Relaxed structures from a DFT study of Se on Si's site at the intrinsic stacking fault on (111) in SiC (F-43m)

They can include metastable forms, forms that only their symmetry keeps from distorting, and reference structures, such as a clean host or a free molecule. Many lattices were held, and may come from another functional. Learned potentials proposed many of the starting structures, and made any amorphous part.

A periodic cell with the fault and a point defect at one site (132 C, 1 Se and 131 Si atoms), relaxed in r2SCAN:
264
Lattice="9.2362 -5.3325 0 0 10.6651 0 0 0 27.6685" pbc="T T T"
C 4.619 -2.664 1.879
C 7.698 -2.665 1.879
C 0.001 0.002 1.879
C 3.08 0.002 1.879
C 6.159 0.002 1.879
C 1.541 2.668 1.879
C 4.62 2.668 1.88
C 7.698 2.668 1.879
C 0.002 5.334 1.879
C 3.08 5.334 1.879
C 6.159 5.334 1.879
C 1.541 8 1.879
Si 6.158 -3.553 2.507
Si 1.54 -0.887 2.506
Si 4.619 -0.887 2.506
Si 7.698 -0.887 2.507
Si 0.001 1.779 2.507
Si 3.08 1.779 2.507
Si 6.159 1.779 2.507
Si 1.541 4.445 2.507
Si 4.62 4.445 2.507
Si 7.698 4.445 2.507
Si 0.001 7.111 2.507
Si 3.08 7.112 2.507
C 6.156 -3.554 4.391
C 1.538 -0.888 4.391
C 4.617 -0.887 4.391
C 7.697 -0.888 4.391
C -0.001 1.778 4.391
C 3.078 1.778 4.392
C 6.157 1.778 4.392
C 1.539 4.443 4.391
C 4.618 4.444 4.392
C 7.695 4.444 4.391
C 0 7.11 4.391
C 3.078 7.111 4.392
Si 7.696 -4.444 5.018
Si 3.077 -1.776 5.019
Si 6.155 -1.776 5.017
Si 1.538 0.889 5.019
Si 4.617 0.89 5.02
Si 7.696 0.889 5.02
Si 0 3.555 5.019
Si 3.078 3.555 5.02
Si 6.156 3.555 5.021
Si 9.235 3.555 5.018
Si 1.539 6.22 5.017
Si 4.617 6.222 5.02
C 6.152 -1.776 6.9
C 9.234 -1.779 6.904
C 1.537 0.888 6.904
C 4.616 0.889 6.905
C 7.695 0.888 6.905
C 3.077 3.554 6.905
C 6.154 3.554 6.907
C 9.233 3.554 6.901
C 1.537 6.217 6.901
C 4.616 6.221 6.905
C 7.694 6.221 6.901
C 3.075 8.888 6.904
Si 7.69 -2.666 7.525
Si 3.076 0.002 7.532
Si 6.155 0 7.531
Si 9.234 -0.002 7.531
Si 1.539 2.664 7.532
Si 4.614 2.665 7.536
Si 7.695 2.666 7.532
Si 3.077 5.331 7.531
Si 6.156 5.333 7.532
Si 9.232 5.331 7.528
Si 1.535 7.994 7.525
Si 4.614 7.999 7.531
C 7.683 -2.665 9.404
C 3.074 -0.001 9.418
C 6.153 0 9.418
C 9.232 -0.005 9.416
C 1.536 2.663 9.418
C 4.611 2.663 9.424
C 7.694 2.665 9.417
C 3.076 5.329 9.418
C 6.155 5.332 9.417
C 9.232 5.331 9.41
C 1.533 7.987 9.404
C 4.611 7.998 9.416
Si 9.22 -3.55 10.028
Si 4.612 -0.89 10.042
Si 7.691 -0.892 10.042
Si 6.156 1.779 10.042
Si 9.232 1.773 10.042
Si 1.534 4.44 10.042
Si 4.618 4.443 10.042
Si 7.696 4.444 10.045
Si 3.072 7.108 10.042
Si 6.151 7.11 10.042
Si 1.535 9.761 10.028
Si 3.069 1.773 10.055
C 9.205 -3.542 11.892
C 4.615 -0.891 11.931
C 7.69 -0.891 11.93
C 6.158 1.779 11.929
C 9.23 1.77 11.927
C 1.536 4.443 11.931
C 4.619 4.444 11.929
C 7.695 4.443 11.933
C 3.073 7.106 11.93
C 6.147 7.109 11.927
C 1.535 9.743 11.892
C 3.056 1.764 11.968
Si 1.454 0.84 12.536
Si 4.623 0.885 12.539
Si 3.078 3.562 12.539
Si 6.154 -1.781 12.559
Si 9.232 -1.786 12.55
Si 7.696 0.882 12.56
Si 9.233 3.55 12.564
Si 6.158 3.556 12.559
Si 1.534 6.22 12.559
Si 4.612 6.225 12.56
Si 7.691 6.222 12.564
Si 3.069 8.888 12.55
C 1.165 0.673 14.292
C 3.066 -1.77 14.45
C 4.748 0.86 14.442
C 0 3.541 14.449
C 3.119 3.682 14.441
C 6.153 -1.777 14.454
C 7.711 0.864 14.454
C 9.198 3.482 14.457
C 6.156 3.555 14.457
C 1.537 6.217 14.454
C 4.604 6.246 14.454
C 7.614 6.225 14.457
Si 9.169 -3.588 15.054
Si 4.618 -0.913 15.094
Si 7.695 -0.9 15.083
Si 9.229 1.745 15.088
Se 3.124 1.804 15.109
Si 6.22 1.788 15.099
Si 7.696 4.444 15.075
Si 1.519 4.456 15.093
Si 4.658 4.493 15.099
Si 3.068 7.114 15.083
Si 6.125 7.121 15.088
Si 1.477 9.734 15.054
C 6.159 -3.544 16.983
C 1.543 -0.884 16.962
C 4.624 -0.879 16.984
C 7.705 -0.888 16.98
C 0.006 1.779 16.962
C 6.183 1.784 16.988
C 1.551 4.444 16.983
C 7.704 4.448 16.975
C 4.636 4.463 16.987
C 0.011 7.106 16.983
C 3.084 7.117 16.98
C 3.135 1.81 17.108
Si 7.703 -4.44 17.6
Si 3.079 -1.77 17.603
Si 6.167 -1.773 17.611
Si 1.529 0.882 17.602
Si 4.673 0.884 17.643
Si 7.717 0.887 17.615
Si 0.006 3.551 17.603
Si 3.102 3.605 17.643
Si 6.173 3.564 17.613
Si 1.548 6.227 17.611
Si 4.626 6.24 17.615
Si 0.006 8.891 17.6
C 7.705 -4.439 19.489
C 3.086 -1.771 19.49
C 6.167 -1.771 19.496
C 1.551 0.896 19.488
C 4.639 0.89 19.515
C 7.709 0.891 19.499
C 0.009 3.557 19.49
C 3.09 3.572 19.515
C 6.168 3.561 19.497
C 1.55 6.226 19.496
C 4.626 6.231 19.499
C 0.008 8.892 19.489
Si 4.626 -2.658 20.124
Si 7.706 -2.663 20.121
Si 0.007 0.004 20.119
Si 3.089 0.003 20.123
Si 6.176 0 20.136
Si 1.547 2.673 20.123
Si 4.632 2.674 20.132
Si 7.708 2.671 20.123
Si 0.011 5.335 20.124
Si 3.088 5.348 20.137
Si 6.167 5.34 20.123
Si 1.547 8.005 20.121
C 4.625 -2.659 22.009
C 7.705 -2.662 22.007
C 0.008 0.005 22.005
C 3.086 0.005 22.008
C 6.169 0.003 22.017
C 1.547 2.671 22.008
C 4.627 2.672 22.014
C 7.705 2.671 22.008
C 0.009 5.336 22.009
C 3.087 5.341 22.017
C 6.165 5.338 22.008
C 1.547 8.004 22.007
Si 6.165 -3.55 22.636
Si 1.547 -0.884 22.636
Si 4.626 -0.884 22.639
Si 7.707 -0.886 22.64
Si 0.007 1.782 22.636
Si 3.087 1.782 22.637
Si 6.167 1.782 22.64
Si 1.547 4.448 22.639
Si 7.705 4.448 22.635
Si 4.627 4.45 22.64
Si 0.008 7.114 22.636
Si 3.086 7.118 22.64
C 6.163 -3.551 24.521
C 1.545 -0.884 24.521
C 4.624 -0.884 24.523
C 7.704 -0.886 24.524
C 0.006 1.781 24.521
C 3.085 1.782 24.522
C 6.164 1.782 24.524
C 1.546 4.447 24.523
C 4.625 4.448 24.524
C 7.703 4.448 24.521
C 0.006 7.114 24.521
C 3.084 7.116 24.524
Si 7.702 -4.44 25.149
Si 1.545 0.893 25.149
Si 0.006 8.891 25.149
Si 3.084 -1.773 25.151
Si 6.163 -1.774 25.15
Si 4.624 0.893 25.151
Si 7.703 0.892 25.151
Si 0.006 3.558 25.151
Si 3.085 3.559 25.151
Si 6.164 3.559 25.151
Si 1.545 6.225 25.15
Si 4.624 6.226 25.151
C 7.7 -4.441 27.034
C 3.082 -1.774 27.035
C 6.161 -1.775 27.035
C 1.543 0.892 27.034
C 4.622 0.892 27.035
C 7.701 0.891 27.035
C 0.004 3.557 27.035
C 3.083 3.558 27.035
C 6.162 3.558 27.035
C 1.543 6.224 27.035
C 4.622 6.224 27.035
C 0.004 8.89 27.034
Si 4.621 -2.663 27.663
Si 7.7 -2.664 27.663
Si 0.003 0.003 27.662
Si 3.082 0.003 27.663
Si 6.161 0.003 27.663
Si 1.543 2.669 27.663
Si 4.622 2.669 27.663
Si 7.7 2.669 27.663
Si 0.004 5.335 27.663
Si 3.082 5.335 27.663
Si 6.161 5.335 27.663
Si 1.542 8.001 27.663

A periodic cell with the fault and a point defect at one site (132 C, 1 Se and 131 Si atoms), relaxed in r2SCAN:
264
Lattice="9.2362 -5.3325 0 0 10.6651 0 0 0 27.6685" pbc="T T T"
C 9.234 -5.331 1.877
C 4.616 -2.665 1.877
C 7.695 -2.665 1.877
C 3.077 0.002 1.877
C 6.156 0.001 1.877
C 9.234 0.001 1.877
C 1.537 2.668 1.878
C 4.616 2.667 1.877
C 7.695 2.667 1.877
C 3.077 5.334 1.877
C 6.155 5.333 1.877
C 1.538 8 1.877
Si 6.156 -3.555 2.505
Si 9.234 -3.554 2.506
Si 1.538 -0.887 2.505
Si 4.616 -0.888 2.505
Si 7.696 -0.888 2.505
Si 3.077 1.779 2.505
Si 6.156 1.778 2.505
Si 9.235 1.779 2.505
Si 1.537 4.445 2.506
Si 4.616 4.444 2.505
Si 7.695 4.445 2.505
Si 3.077 7.111 2.505
C 1.54 -0.888 4.389
C 4.619 -0.889 4.389
C 7.698 -0.889 4.389
C 0 1.777 4.391
C 3.079 1.778 4.39
C 6.158 1.777 4.389
C 1.539 4.444 4.39
C 4.618 4.442 4.389
C 7.697 4.444 4.39
C 0.001 7.111 4.389
C 3.079 7.11 4.39
C 6.157 7.109 4.389
Si 7.697 -4.444 5.018
Si 3.079 -1.777 5.017
Si 6.158 -1.778 5.016
Si 1.54 0.889 5.018
Si 4.619 0.888 5.017
Si 7.698 0.888 5.016
Si 0.001 3.554 5.019
Si 3.078 3.555 5.018
Si 6.157 3.554 5.017
Si 1.54 6.221 5.018
Si 4.618 6.219 5.015
Si 0.002 8.889 5.016
C 7.698 -4.445 6.903
C 3.082 -1.777 6.902
C 6.16 -1.779 6.899
C 1.541 0.888 6.903
C 4.62 0.888 6.902
C 7.7 0.888 6.899
C 0.003 3.553 6.905
C 3.08 3.554 6.903
C 6.159 3.552 6.902
C 1.542 6.221 6.903
C 4.62 6.217 6.899
C 0.005 8.888 6.899
Si 7.698 -2.668 7.529
Si 0.002 -0.001 7.529
Si 3.081 0.001 7.531
Si 6.161 -0.002 7.526
Si 1.544 2.664 7.534
Si 4.618 2.664 7.531
Si 7.704 2.666 7.523
Si 0.002 5.332 7.53
Si 3.081 5.331 7.529
Si 6.159 5.33 7.529
Si 1.543 7.999 7.529
Si 4.622 7.993 7.523
C 7.699 -2.668 9.415
C 0.005 -0.001 9.416
C 3.084 -0.001 9.416
C 6.162 -0.002 9.409
C 1.547 2.662 9.422
C 4.622 2.663 9.416
C 7.71 2.667 9.402
C 0.002 5.331 9.415
C 3.082 5.329 9.416
C 6.162 5.327 9.414
C 1.546 7.998 9.415
C 4.624 7.987 9.402
Si 1.546 -0.891 10.04
Si 4.622 -0.905 10.026
Si 7.698 -0.889 10.043
Si 0.002 1.778 10.04
Si 6.174 1.782 10.026
Si 1.539 4.442 10.04
Si 4.623 4.44 10.04
Si 7.703 4.44 10.04
Si 0.007 7.109 10.04
Si 3.086 7.107 10.04
Si 6.161 7.105 10.04
Si 3.089 1.772 10.054
C 4.623 -0.923 11.89
C 7.699 -0.89 11.93
C 0 1.778 11.927
C 6.189 1.791 11.89
C 1.539 4.444 11.927
C 4.622 4.442 11.929
C 7.704 4.441 11.928
C 0.01 7.108 11.925
C 3.085 7.105 11.928
C 6.164 7.101 11.925
C 1.543 9.773 11.929
C 3.102 1.764 11.967
Si 3.088 -1.778 12.548
Si 4.704 0.839 12.533
Si 1.535 0.884 12.536
Si 6.162 3.547 12.549
Si 3.081 3.562 12.537
Si 6.162 -1.783 12.562
Si 7.704 0.888 12.562
Si 0 3.555 12.557
Si 1.546 6.224 12.558
Si 4.624 6.219 12.556
Si 7.698 6.214 12.558
Si 0.005 8.883 12.556
C 4.992 0.672 14.291
C 3.092 -1.771 14.447
C 1.411 0.859 14.439
C 6.158 3.54 14.448
C 3.039 3.683 14.439
C 6.197 -1.851 14.455
C 7.78 0.891 14.456
C 0.001 3.554 14.455
C 1.554 6.245 14.452
C 4.622 6.217 14.452
C 7.685 6.196 14.452
C 0.006 8.887 14.452
Si 9.175 -3.545 15.097
Si 4.681 -0.933 15.052
Si 7.698 -0.89 15.074
Si 6.226 1.744 15.052
Se 3.036 1.804 15.106
Si 7.699 4.432 15.081
Si 1.499 4.492 15.097
Si 4.64 4.456 15.092
Si 0.033 7.12 15.086
Si 3.09 7.113 15.081
Si 6.166 7.076 15.086
Si 1.54 9.751 15.091
C 9.212 -3.55 16.986
C 1.534 -0.88 16.981
C 4.615 -0.885 16.96
C 7.69 -0.885 16.973
C 6.152 1.778 16.96
C 9.235 1.788 16.982
C 4.608 4.443 16.982
C 7.69 4.444 16.977
C 1.522 4.462 16.986
C 3.075 7.116 16.977
C 6.148 7.105 16.982
C 3.024 1.809 17.107
Si 3.08 -1.771 17.6
Si 6.152 -1.775 17.599
Si 9.221 -1.769 17.611
Si 1.485 0.883 17.641
Si 4.63 0.882 17.601
Si 7.692 0.892 17.599
Si 3.056 3.605 17.641
Si 6.152 3.551 17.601
Si 9.227 3.559 17.609
Si 1.532 6.239 17.613
Si 4.61 6.227 17.609
Si 7.678 6.218 17.613
C 3.073 -1.771 19.488
C 6.15 -1.774 19.487
C 9.227 -1.773 19.494
C 1.519 0.889 19.512
C 4.607 0.895 19.486
C 7.69 0.893 19.487
C 3.068 3.572 19.512
C 6.149 3.557 19.488
C 9.228 3.561 19.494
C 1.533 6.23 19.497
C 4.609 6.226 19.494
C 7.686 6.222 19.497
Si 4.612 -2.661 20.119
Si 7.687 -2.663 20.121
Si 3.069 0.002 20.121
Si 6.152 0.003 20.117
Si 9.229 0.006 20.121
Si 1.527 2.673 20.13
Si 4.611 2.673 20.121
Si 7.689 2.669 20.119
Si 3.071 5.347 20.134
Si 6.147 5.334 20.122
Si 9.219 5.332 20.134
Si 1.532 8.006 20.122
C 4.611 -2.661 22.005
C 7.689 -2.662 22.006
C 3.072 0.005 22.006
C 6.15 0.004 22.003
C 9.229 0.005 22.007
C 1.531 2.671 22.011
C 4.61 2.67 22.006
C 7.689 2.67 22.005
C 3.071 5.34 22.015
C 6.149 5.335 22.007
C 9.226 5.335 22.015
C 1.533 8.005 22.007
Si 9.227 -3.551 22.638
Si 1.532 -0.884 22.637
Si 4.611 -0.885 22.634
Si 7.69 -0.885 22.633
Si 3.071 1.782 22.635
Si 6.15 1.781 22.634
Si 9.229 1.782 22.634
Si 1.531 4.449 22.638
Si 4.611 4.447 22.637
Si 7.687 4.446 22.638
Si 3.072 7.117 22.638
Si 6.15 7.113 22.634
C 6.151 -3.552 24.519
C 9.229 -3.551 24.522
C 1.534 -0.885 24.521
C 4.612 -0.885 24.519
C 7.691 -0.885 24.518
C 3.073 1.781 24.52
C 6.151 1.78 24.519
C 9.231 1.781 24.519
C 1.533 4.448 24.522
C 4.612 4.447 24.521
C 7.689 4.446 24.522
C 3.073 7.115 24.522
Si 3.074 -1.774 25.149
Si 6.152 -1.774 25.147
Si 9.23 -1.774 25.149
Si 1.534 0.892 25.149
Si 4.613 0.892 25.147
Si 7.691 0.892 25.147
Si 3.073 3.558 25.149
Si 6.151 3.557 25.149
Si 9.231 3.558 25.149
Si 1.534 6.225 25.148
Si 4.613 6.224 25.148
Si 7.691 6.224 25.148
C 7.692 -4.442 27.033
C 3.075 -1.775 27.034
C 6.154 -1.775 27.032
C 9.232 -1.775 27.033
C 1.535 0.891 27.033
C 4.614 0.891 27.032
C 7.693 0.891 27.032
C 3.074 3.557 27.034
C 6.153 3.557 27.034
C 9.232 3.557 27.033
C 1.535 6.224 27.033
C 4.614 6.223 27.033
Si 9.232 -5.33 27.661
Si 4.615 -2.664 27.661
Si 7.693 -2.664 27.661
Si 3.075 0.003 27.661
Si 6.154 0.002 27.66
Si 9.233 0.003 27.661
Si 1.535 2.669 27.661
Si 4.614 2.668 27.661
Si 7.693 2.668 27.661
Si 3.075 5.335 27.661
Si 6.154 5.334 27.661
Si 1.536 8.001 27.661

A periodic cell with the fault and a point defect at one site (132 C, 1 Se and 131 Si atoms), relaxed in r2SCAN:
264
Lattice="9.2362 -5.3325 0 0 10.6651 0 0 0 27.6685" pbc="T T T"
C 4.618 -2.666 1.876
C 7.697 -2.666 1.877
C 0.001 0 1.875
C 3.079 0 1.876
C 6.158 0 1.876
C 1.54 2.666 1.875
C 4.618 2.666 1.877
C 7.697 2.666 1.876
C 0 5.333 1.876
C 3.079 5.332 1.876
C 6.158 5.333 1.876
C 1.54 7.999 1.877
Si 6.157 -3.555 2.502
Si 1.54 -0.888 2.502
Si 4.618 -0.889 2.501
Si 7.697 -0.888 2.502
Si 0.001 1.777 2.502
Si 3.079 1.777 2.502
Si 6.158 1.778 2.502
Si 1.54 4.443 2.501
Si 4.619 4.444 2.502
Si 7.698 4.444 2.501
Si 0 7.11 2.502
Si 3.079 7.11 2.502
C 6.157 -3.555 4.388
C 1.54 -0.889 4.388
C 4.617 -0.888 4.386
C 7.696 -0.889 4.388
C 0.001 1.777 4.388
C 3.079 1.777 4.388
C 6.159 1.778 4.388
C 1.54 4.442 4.386
C 4.619 4.444 4.388
C 7.698 4.444 4.386
C 0 7.109 4.388
C 3.079 7.109 4.388
Si 7.697 -4.444 5.012
Si 6.156 -1.777 5.012
Si 1.54 0.888 5.016
Si 4.619 0.889 5.012
Si 7.697 0.888 5.015
Si -0.001 3.555 5.013
Si 3.08 3.555 5.013
Si 6.16 3.556 5.012
Si 1.54 6.218 5.012
Si 4.619 6.221 5.016
Si 0.001 8.886 5.012
Si 3.079 8.886 5.012
C 7.696 -4.442 6.898
C 6.152 -1.775 6.897
C 9.234 -1.778 6.898
C 1.54 0.888 6.905
C 4.62 0.89 6.898
C 7.697 0.888 6.904
C 3.082 3.555 6.898
C 6.163 3.558 6.897
C 1.54 6.215 6.897
C 4.618 6.221 6.904
C 0.001 8.885 6.898
C 3.078 8.885 6.898
Si 4.617 -2.666 7.529
Si 7.69 -2.663 7.518
Si 3.085 -0.004 7.522
Si 6.156 0 7.529
Si 1.54 2.672 7.522
Si 4.625 2.67 7.518
Si 7.699 2.667 7.529
Si 0 5.33 7.529
Si 3.079 5.33 7.529
Si 6.16 5.333 7.529
Si 9.231 5.329 7.522
Si 1.54 7.99 7.518
C 7.686 -2.66 9.399
C 3.092 -0.008 9.409
C 6.158 0.001 9.418
C 9.235 -0.001 9.418
C 1.54 2.681 9.409
C 4.63 2.672 9.399
C 7.698 2.665 9.418
C 3.08 5.331 9.418
C 6.158 5.333 9.418
C 9.224 5.324 9.409
C 1.54 7.985 9.399
C 4.617 7.997 9.418
Si 6.156 -3.555 10.039
Si 9.232 -3.553 10.003
Si 4.623 -0.892 10.04
Si 7.696 -0.888 10.04
Si 3.084 1.779 10.003
Si 6.16 1.778 10.039
Si 1.54 4.448 10.04
Si 4.62 4.444 10.039
Si 7.693 4.44 10.04
Si 0 7.107 10.039
Si 3.08 7.108 10.039
Si 1.54 9.77 10.003
C 9.088 -3.47 11.902
C 4.615 -0.887 11.936
C 7.688 -0.882 11.93
C 6.169 1.781 11.93
C 9.235 1.765 11.93
C 3.227 1.862 11.902
C 1.54 4.44 11.936
C 7.7 4.445 11.936
C 4.628 4.451 11.93
C 3.081 7.097 11.93
C 6.146 7.114 11.93
C 1.54 9.604 11.902
Se 1.54 0.888 12.042
Si 6.159 -1.779 12.572
Si 9.222 -1.735 12.594
Si 4.662 0.879 12.594
Si 7.697 0.888 12.566
Si 9.207 3.521 12.594
Si 3.093 3.597 12.593
Si 6.157 3.553 12.572
Si 1.54 6.223 12.572
Si 4.618 6.22 12.566
Si 7.653 6.212 12.594
Si 3.109 8.853 12.594
C 3.084 -1.779 14.468
C 6.16 -1.779 14.461
C 1.54 0.888 14.532
C 4.622 0.884 14.468
C 7.697 0.888 14.459
C 0.002 3.56 14.469
C 3.078 3.56 14.468
C 6.156 3.553 14.461
C 9.231 3.553 14.468
C 1.54 6.223 14.461
C 4.619 6.221 14.459
C 7.693 6.217 14.468
Si 6.157 -3.555 15.098
Si 1.54 -0.871 15.09
Si 4.621 -0.89 15.102
Si 7.697 -0.889 15.099
Si 0.016 1.768 15.09
Si 3.063 1.768 15.09
Si 6.159 1.777 15.098
Si 1.54 4.446 15.102
Si 4.619 4.444 15.098
Si 7.695 4.442 15.102
Si 0 7.109 15.098
Si 3.08 7.109 15.099
C 6.156 -3.554 16.986
C 9.228 -3.55 16.99
C 4.618 -0.889 16.989
C 7.696 -0.888 16.987
C 3.088 1.782 16.99
C 6.161 1.778 16.986
C 1.54 4.443 16.989
C 4.621 4.445 16.986
C 7.698 4.444 16.989
C 0 7.107 16.986
C 3.08 7.107 16.986
C 1.54 9.766 16.99
Si 7.698 -4.441 17.614
Si 6.157 -1.777 17.613
Si 9.234 -1.779 17.614
Si 1.54 0.889 17.599
Si 4.619 0.891 17.613
Si 7.698 0.888 17.613
Si 3.082 3.553 17.614
Si 6.159 3.555 17.614
Si 1.54 6.22 17.614
Si 4.619 6.221 17.613
Si 0.003 8.886 17.613
Si 3.077 8.886 17.614
C 7.696 -4.444 19.498
C 3.081 -1.778 19.498
C 6.159 -1.778 19.497
C 1.54 0.889 19.491
C 4.62 0.888 19.497
C 7.698 0.889 19.497
C 0.001 3.557 19.498
C 3.08 3.556 19.498
C 6.158 3.555 19.497
C 1.54 6.222 19.497
C 4.619 6.221 19.497
C 0 8.887 19.497
Si 4.619 -2.666 20.124
Si 7.698 -2.666 20.124
Si 0.002 0.001 20.121
Si 3.078 0.001 20.121
Si 6.158 0 20.124
Si 1.54 2.665 20.121
Si 4.618 2.666 20.124
Si 7.697 2.667 20.124
Si 0.001 5.333 20.124
Si 3.079 5.333 20.124
Si 6.158 5.332 20.124
Si 1.54 8 20.124
C 4.619 -2.666 22.01
C 7.698 -2.666 22.009
C 0.001 0.001 22.008
C 3.079 0.001 22.008
C 6.159 0 22.01
C 1.54 2.667 22.008
C 4.619 2.667 22.009
C 7.697 2.667 22.01
C 0.001 5.333 22.01
C 3.08 5.333 22.01
C 6.158 5.333 22.01
C 1.54 7.999 22.009
Si 6.159 -3.554 22.635
Si 1.54 -0.888 22.634
Si 4.619 -0.888 22.635
Si 7.698 -0.888 22.635
Si 0.001 1.778 22.635
Si 3.079 1.778 22.634
Si 6.158 1.778 22.636
Si 1.54 4.444 22.635
Si 4.619 4.444 22.635
Si 7.698 4.445 22.635
Si 0.001 7.111 22.635
Si 3.08 7.111 22.635
C 6.159 -3.554 24.521
C 1.54 -0.888 24.52
C 4.619 -0.888 24.521
C 7.698 -0.888 24.521
C 0.001 1.779 24.521
C 3.079 1.779 24.52
C 6.158 1.778 24.521
C 1.54 4.445 24.521
C 4.619 4.445 24.521
C 7.698 4.445 24.521
C 0.001 7.111 24.521
C 3.08 7.111 24.521
Si 7.698 -4.443 25.147
Si 3.079 -1.776 25.147
Si 6.158 -1.776 25.147
Si 1.54 0.89 25.146
Si 4.619 0.89 25.147
Si 7.698 0.89 25.147
Si 0.001 3.556 25.147
Si 3.08 3.556 25.147
Si 6.158 3.556 25.147
Si 1.54 6.222 25.147
Si 4.619 6.222 25.147
Si 0.001 8.889 25.146
C 7.697 -4.443 27.033
C 3.079 -1.777 27.033
C 6.158 -1.777 27.033
C 1.54 0.89 27.032
C 4.618 0.89 27.033
C 7.697 0.89 27.033
C 0 3.556 27.033
C 3.079 3.556 27.033
C 6.158 3.556 27.033
C 1.54 6.222 27.033
C 4.619 6.222 27.033
C 0.001 8.888 27.033
Si 4.619 -2.666 27.658
Si 7.697 -2.666 27.659
Si 0.001 0.001 27.658
Si 3.079 0.001 27.658
Si 6.158 0.001 27.658
Si 1.54 2.667 27.658
Si 4.618 2.667 27.659
Si 7.697 2.667 27.658
Si 0 5.333 27.658
Si 3.079 5.333 27.658
Si 6.158 5.333 27.658
Si 1.54 8 27.659
